First-principles data

Formula; Space group; System; Theory; Change in cell volume [%]
Zr3N2; R-3m; at 3 GPa; r2SCAN; -1.489
GdScO2; R-3m; at 12 GPa; PBEsol; -8.363